First-principles data

2H-AlN, Si_Al–Zn_Al, charge +1, spin 1/2, about C1 symmetry, nucleus: N with 3 Al at 1.90 to 1.91 Å and 1 Zn at 2.22 Å, with the most spin by r2SCAN on HSE06 geometries → quadrupolar coupling constant C_Q for nitrogen-14 4.73 MHz, Voronoi spin population of the atom 0.533 electrons
cubic BN, C_N–C_N, charge -1, spin 1/2, about C2v symmetry, nucleus: N with 4 B at 1.56 to 1.59 Å, 2.58 Å from the atom with the most spin, mean of 2 alike by r2SCAN on HSE06 geometries → quadrupolar coupling constant C_Q for nitrogen-14 0.21 MHz, Voronoi spin population of the atom 0.037 electrons